Simulation summary

r2SCAN run on hexagonal Zr5AgPb3 (No. 193) finished: largest atomic magnetic moment = 0.04 Bohr magnetons, saturation magnetization = 0.02 T, absolute value of the spin polarization at EF = 0.0 %, E(lowest non-FM order) − E(FM) = 0.0 meV per magnetic atom
r2SCAN run on Heusler UNi2Sn finished: largest atomic magnetic moment = 1.92 Bohr magnetons, saturation magnetization = 0.00 T, absolute value of the spin polarization at EF = 0.0 %, E(lowest non-FM order) − E(FM) = -44 meV per magnetic atom
r2SCAN+U run on RaBaFe4O8 (P-31m) finished: largest atomic magnetic moment = 3.65 Bohr magnetons, saturation magnetization = 0.00 T, E(lowest non-FM order) − E(FM) = -323 meV per magnetic atom
r2SCAN+U run on Ba2FeNbO6 (Fm-3m) finished: largest atomic magnetic moment = 4.04 Bohr magnetons, saturation magnetization = 0.00 T, E(lowest non-FM order) − E(FM) = -24 meV per magnetic atom
r2SCAN run on rhombohedral Cu3Cr3S4I4 (No. 160) (remark: the magnetic order is undecided) finished: largest atomic magnetic moment = 2.87 Bohr magnetons, saturation magnetization = 0.33 T, E(lowest non-FM order) − E(FM) = 1 meV per magnetic atom
r2SCAN run on Sc2Zr3Sn3 (P63/mcm) (remark: the magnetic order is undecided) finished: largest atomic magnetic moment = 0.18 Bohr magnetons, saturation magnetization = 0.00 T, absolute value of the spin polarization at EF = 0.0 %, E(lowest non-FM order) − E(FM) = -3.2 meV per magnetic atom
r2SCAN run on Na3Cu(PO4)2 (C2/m) finished: largest atomic magnetic moment = 1.04 Bohr magnetons, saturation magnetization = 0.00 T, E(lowest non-FM order) − E(FM) = -15 meV per magnetic atom
r2SCAN run on orthorhombic K2PbMnS4 (No. 23) finished: largest atomic magnetic moment = 3.25 Bohr magnetons, saturation magnetization = 0.17 T, E(lowest non-FM order) − E(FM) = 2 meV per magnetic atom